Calculated properties

When the recoil ejection of SiCl from the surface of initially bare Si(100), with buckled dimers (p(2×2)), then modified (added Cl: 1.7 per nm²) (kick along the outward normal to the group SiCl as a whole, which has 3 Si-Si bonds to the surface and whose Si lies 1.93 Å below the highest atom, 1.18 nm² cell at 0 K, one trajectory after a recoil of 9.227 eV) is calculated with r²SCAN molecular dynamics, the magnetic moment summed over the atomic spheres of the SiCl at 9.84 fs is 0.00 μB, the magnetic moment summed over the atomic spheres of the SiCl at 20.49 fs is 0.00 μB, the magnetic moment summed over the atomic spheres of the SiCl at 34.32 fs is 0.00 μB, the magnetic moment summed over the atomic spheres of the SiCl at 50.8 fs is 0.00 μB, the magnetic moment summed over the atomic spheres of the SiCl at 68.78 fs is 0.01 μB and the magnetic moment summed over the atomic spheres of the SiCl at 90.39 fs is 0.07 μB.